{"compound": "MgLi4(0001) slab", "space_group": "R-3m, #166", "method": "r²SCAN+rVV10", "E_surf [J/m2]": 0.56}
{"compound": "AlZn2AgO4", "space_group": "I-42m, #121", "method": "r2SCAN", "net spin moment [Bohr magnetons per atom]": 0.00}